DFT results

bare W(110), reaction MoOCl4 → MoOCl3* + Cl* at a full inhibitor layer of butanal (bound by butanal → C4H7O* + ½ H2; 4.0 per nm²), less one molecule per cell,, 1.48 nm² cell by r²SCAN+rVV10 (remark: not checked against measurements; the inhibitors move aside, over an unknown barrier) → reaction energy from the separated reactants to the adsorbed products -4.20 eV
indium mononitride [P63mc], (0001) Shockley partial with b = 1/3⟨1-100⟩ and 90° character, b = 1/3⟨1-100⟩, ξ ∥ ⟨11-20⟩, gliding on (0001), best core geometry from the search, dipole configuration under periodic boundary conditions, core spacing 12 Å by DFT (r2SCAN) (remark: not checked against measurements; the cell has little or no gap, so it may not be converged; a split core, whose energy depends on the cell; depends a little on where the elastic correction puts the line) → E_c at r_0 = b, In/N core average 0.412 eV/Å
adsorbed CH2CHCHCO on Ir(211) by RPBE//rev-vdW-DF2 (remark: the same calculation in rev-vdW-DF2 missed its lab check) → E_ads (negative if bound) -2.43 eV, formation energy relative to CH4(g), H2O(g) and H2(g) 4.29 eV
gaseous GeCl3(OSiH3), name: trichloro(siloxy)germane by ωB97M-V//ωB97X-D3(BJ) (remark: not checked against measurements) → vertical IE 11.52 eV, vertical electron affinity EA_v 0.25 eV, adiabatic electron affinity E_ea 1.80 eV, vertical detachment energy of the anion 3.61 eV
otherwise clean Si(001)-2×1, reaction Ga(CH3)2* → GaCH3* + CH3* (decomposition of an adsorbed fragment; the group's CH3 moves to a surface Si atom that is three or more bonds from its site, and its Ga atom bonds to a surface Si atom that is two bonds from its site) at the two atoms of one dimer (Si-Ga(CH3)2 and Si-CH3), 2.36 nm² cell by transition-state theory on rev-vdW-DF2//r²SCAN+rVV10 (remark: r2SCAN+rVV10 missed its lab check on barriers; a state with two lone dangling bonds may have a lower, spin-polarized form) → log k (base 10, s⁻¹), 400 °C 9.9, log k (base 10, s⁻¹), 600 °C 10.4, log k (base 10, s⁻¹), 800 °C 10.6, log k (base 10, s⁻¹), 1000 °C 10.8
electron-impact cracking of RuCl3(OH) gas to RuCl2(OH)⁺ + Cl + 2e⁻ by CCSD(T)//ωB97X-D3(BJ) (remark: not checked against measurements; some of this molecule's thresholds have a large triples correction) → thermochemical threshold E_th(0 K) 11.66 eV
gas-phase reaction MoCl3(OH)2 → MoCl3(OH) + OH by a collision-limit estimate on r²SCAN-D4//PBE0-D3(BJ) (remark: not checked against measurements) → upper limit of log10 k∞ (k∞ in s⁻¹) at 200 °C -13.7, upper limit of log10 k∞ (k∞ in s⁻¹) at 300 °C -8.2, upper limit of log10 k∞ (k∞ in s⁻¹) at 400 °C -4.2
methylated amorphous SiO2 (a model of SiOCH), with 2.8 Si-CH3 and 1.4 OH per nm², reaction C-H* + RuO4 → C-(RuO4·H)* at a full inhibitor layer of methanesulfonic acid (bound by MeSO3H + OH* → CH3SO3* + H2O; 0.7 per nm²), 1.45 nm² cell by rev-vdW-DF2//r²SCAN+rVV10 (remark: not checked against measurements; one patch of a glass that a learned potential made; the slab may have a lower form) → transition-state level, with the zero of energy at the separated reactants 0.90 eV, activation barrier relative to the adsorbed state 1.31 eV, TS energy on the inhibited surface relative to that on the uninhibited surface, each at its best site 0.08 eV, reaction energy from the separated reactants to the adsorbed products -0.41 eV
amorphous TiO2 with 4.1×10¹⁴ OH/cm², HfI4 adsorbed, 1.46 nm² supercell by HSE06-D3(BJ)//r²SCAN+rVV10 (remark: not checked against measurements; one patch of a glass that a learned potential made) → molecular adsorption energy (negative if bound) -2.77 eV
Ru monomer on Co(0001) with a quarter of the first-layer atoms replaced by In by RPBE (remark: the adatom is metastable, as it's lower once it enters or rearranges the surface; the added element's arrangement is assumed) → energy change on exchange with a surface atom 0.003 eV
amorphous Al2O3 with 7.2×10¹⁴ OH/cm², reaction O-H* + MoO2Cl2 → O-MoO2Cl* + HCl at a full inhibitor layer of ethanethiol (bound by EtSH + OH* → C2H5S* + H2O; 4.5 per nm²), less one molecule per cell,, 1.11 nm² supercell by rev-vdW-DF2//r²SCAN+rVV10 (remark: not checked against measurements; one patch of a glass that a learned potential made; the slab has a lower form) → transition-state level, with the zero of energy at the separated reactants -0.42 eV, activation barrier relative to the adsorbed state 0.56 eV, reaction energy from the separated reactants to the adsorbed products -0.66 eV, reaction energy to the fully separated products, referenced to the separated reactants -0.48 eV
Al(C2H5)F_ads → Al(C2H5)_ads + F_ads on aluminum-terminated RuAl(100) by rev-vdW-DF2 (remark: this method puts whole depositions too far uphill) → surface reaction energy ΔE, each adsorbate in its own cell 0.61 eV
dissociation of adsorbed CH3NHC into adsorbed CH3NC and H on Mo(110) by optB88-vdW//rev-vdW-DF2 (remark: the same calculation in rev-vdW-DF2 missed its lab check) → transition-state energy relative to the adsorbed reactant 1.07 eV
wurtzite-structure GaN containing 4.17 at.% calcium and 2.08 at.% niobium relative to total cations, zero stress, one Ga45Ca2NbN48 special quasirandom structure (SQS) by DFT (r2SCAN) (remark: the same calculation in r2SCAN+rVV10 missed its lab check) → ordinary component of the high-frequency dielectric tensor, E ⊥ c 5.54, high-frequency dielectric constant parallel to the c axis 5.71
gaseous Hf(EtCp)(NMe2), name: (dimethylamido)(ethylcyclopentadienyl)hafnium by ωB97M-V//ωB97X-D3(BJ) (remark: spin-contaminated) → positive-ion energy change on relaxing from the neutral's geometry (ion undergoes rearrangement) -0.80 eV, ΔE_relax (anion, neutral geometry → anion geometry) -0.06 eV
reaction Ru(C2H5)Cp(CO)2* → Ru(cyclo[CCHCHCHCH])(C2H5)(CO)2* + H* on Ru(10-15) by r²SCAN+rVV10//rev-vdW-DF2 (remark: the same calculation in rev-vdW-DF2 missed its lab check) → transition-state energy relative to the adsorbed reactant 0.33 eV, E_a,app (from the gas-phase reactant) -3.68 eV
Y- and Nb-codoped o-ZrO2 (Pca2₁), Y at 6.25% and Nb at 6.25% of the cation sublattice, coherently strained (001) film, +2% biaxial, disorder represented by one Zr28Y2Nb2O64 quasirandom cell, single ferroelectric domain, 1-axis long, 3-axis parallel to the fluorite-referenced polarization by DFT-PBEsol (remark: not checked against measurements) → elastic stiffness constant C44 74 GPa, elastic stiffness constant C55 60 GPa, elastic stiffness constant C66 91 GPa
SrSnO3 crystallized in a perovskite lattice, (001)-oriented film under -2% biaxial strain, space group P21/m, pseudocubic setting with a ≤ b by DFT-PBEsol (remark: the same calculation in PBEsol on the r2SCAN+rVV10 structure missed its lab check) → electronic contribution to the permittivity along a 4.38, b-axis optical permittivity 4.37, high-frequency dielectric constant along c 4.46
bare TiN(100) surface, methoxo(methyl)bis(methylcyclopentadienyl)hafnium adsorbed, 1.16 nm² supercell by optB88-vdW//r²SCAN+rVV10 (remark: not checked against measurements) → molecular adsorption energy (negative if bound) -1.34 eV
NH3 adsorbate on Ru/Si-terminated RuSi(110) in the CsCl structure by r²SCAN+rVV10//rev-vdW-DF2 (remark: the same calculation in rev-vdW-DF2 missed its lab check) → E_ads (negative if bound) -1.10 eV
3C-carborundum [F-43m], Fe_i defect, charge state 0, 2 unpaired spins, defect concentration 1e20 cm⁻³ by HSE06 (partly with r²SCAN force constants) + T-matrix and Boltzmann transport (remark: the same calculation in r2SCAN missed its lab check; leaves out scattering by the defect's spin or reorientation; may not be converged in the phonon mesh; from a small supercell, whose images affect the defect strongly) → lattice thermal conductivity at 300 K with defect scattering from force-constant changes only (defect mass neglected) 261 W/m-K
Σ35 (513)[11-2] symmetric tilt grain boundary in fcc Al by DFT (r2SCAN) → distance from the center of the largest interstitial hole to the nearest nucleus 2.17 Å
cleavage of the AlH3–AsH3 bond in gas-phase AlH3(AsH3) by CCSD(T)//ωB97X-D3(BJ) (remark: not checked against measurements) → dissociation energy at 0 K 0.42 eV
gas-phase reaction Al(CH2CHCH2)I2 → AlI2 + CH2CHCH2 by r²SCAN+rVV10//PBE0-D3(BJ) (remark: not checked against measurements) → Δ_rH(298 K) 236.0 kJ mol⁻¹
bare AlN(10-10), band of the antisymmetric C-H stretch of CH3 bonded to Si (the higher in wavenumber of 2 such; 2 modes per cell) at the reacting site after the step SiMe3(NMe2) → SiMe3* + NMe2*, 0.9 nm² cell by DFT-PBEsol (remark: the product may have lower forms) → mean length of the bonds involved in the stretch 1.101 Å
gas-phase dissociative attachment (e + Co(SiH3)(CO)3 → CO + Co(SiH3)(CO)2⁻) by B2GP-PLYP-D3(BJ)//ωB97X-D3(BJ) (remark: not checked against measurements; the double hybrid and the other functionals disagree; spin-contaminated) → thermochemical threshold E_th(0 K) 2.11 eV
amorphous In-Zn oxide (In:Zn = 1:5), O atom (bonded to 1 In and 3 Zn at 1.92 to 2.10 Å), defect-free, quenched sample 2 by LAK on r²SCAN geometries (remark: such values missed their lab check; a learned potential made the glass) → ¹⁷O NMR quadrupolar coupling parameter C_Q -1.50 MHz
NHN(ad) → NH(ad) + N(ad) on β-Mo2N(001) (Mo/N-terminated) by rev-vdW-DF2 → breaking N–N bond length in the transition state 2.03 Å, ν_imag of the transition state (magnitude, slab frozen) 508 cm⁻¹, Bader charge on the adsorbate in the transition state (net) -1.50 e, zero-point energy correction to the forward activation energy -0.08 eV
monoclinic (P21/c) HfO2 with Ti on 12.5% of the cation sites, clamped to the polar phase's (001) plane at 0% biaxial strain, in its own lowest orientation, one quasi-random Hf28Ti4O64 cell by r²SCAN+rVV10 (remark: not checked against measurements) → calculated E_g (counting any defect levels) 3.4 eV
F substituting for one Ti atom 4.2 Å beneath the Si-terminated (021) surface of C49-TiSi2, axes a < c < b, F relaxes off the site by r²SCAN+rVV10 on rescaled rev-vdW-DF2 geometries (remark: the same calculation in rev-vdW-DF2 missed its lab check on pure metals; the real surface would probably be partly covered by its own adatoms) → reaction energy for substituting F for Ti, consuming HF(g) and yielding ½ H2(g) and Ti(s) 4.86 eV, energy of segregation from the corresponding site 4.5 Å deep to this site (negative if favorable) 0.54 eV
second intermediate in the aqueous cleavage of the Si-N bond of Si(NH2)2(OH)-NHSiH3 (a cluster model of silicon nitride) by H2O2 (keeping its O-O bond), 3 further explicit waters, etchant at 1 mol/L, associative path; at this point: adduct by B3LYP-D4/C-PCM → internuclear distance of the scissile Si–N bond to the leaving group 1.946 Å
a-InGaZnO (In:Ga:Zn = 2:2:1), O atom (bonded to 2 In and 2 Ga; 3.97 Å from the defect) at interstitial H (charge +1; as a hydroxyl; nearest metals Ga at 2.4 Å, In at 2.5 Å, Zn at 2.8 Å, Ga at 2.9 Å and In at 3.4 Å) by DFT (r2SCAN) (remark: such values missed their lab check; a learned potential made the glass) → ¹⁷O NMR quadrupolar coupling parameter C_Q -1.37 MHz, quadrupole asymmetry parameter η 0.06